First-principles data

* TbCrO3 [Pnma], at 600 K: r2SCAN+U median free path of the heat carriers 40 nm, median group velocity vg of the heat carriers 3.1 km/s, median lifetime of the phonons responsible for heat conduction 11 ps
* Ag2InBS4 [I-4], at 300 K: DFT-r2SCAN median free path of the heat carriers 3.7 nm, median group velocity vg of the heat carriers 1.3 km/s, median lifetime of the phonons responsible for heat conduction 3.5 ps